Task: estimate the r²SCAN result for K₄Pu₃ZrO₁₂ (space group No. 229).
Answer: atomic volume 15.0 Å³ per atom

Task: estimate the r²SCAN result for MnPd3Zn2 (space group Cmmm).
Answer: atomic volume 14.2 Å³ per atom

Q: What does r²SCAN+rVV10 give for Y4SiSe2 (space group Cmcm)?
A: The atomic volume is 25.3 Å³ per atom.

Q: What does r²SCAN+rVV10 give for TlHg₂PaCl₆ (space group No. 225)?
A: The atomic volume is 35.9 Å³ per atom.

Task: estimate the r²SCAN result for Y₆Ir₅Au (space group No. 65).
Answer: atomic volume 20.4 Å³ per atom

Q: What does r²SCAN+U give for MgMo₂O₄ (space group No. 8)?
A: The atomic volume is 11.7 Å³ per atom.

Q: What does r²SCAN give for LaNi₁₂ (space group No. 139)?
A: The atomic volume is 12.2 Å³ per atom.

Q: What does r²SCAN+rVV10 give for VAt₂ (space group No. 164)?
A: The atomic volume is 34.9 Å³ per atom.

Task: estimate the r²SCAN result for CaBi2Al2O7 (space group R32).
Answer: atomic volume 15.6 Å³ per atom

Q: What does r²SCAN give for Ba₆O₃NF₂ (space group No. 12)?
A: The atomic volume is 21.7 Å³ per atom.

Task: estimate the r²SCAN result for CaLa₅Zn₃ (space group No. 193).
Answer: atomic volume 29.3 Å³ per atom

Task: estimate the r²SCAN result for BaPt₂CuZn₄ (space group No. 166).
Answer: atomic volume 18.5 Å³ per atom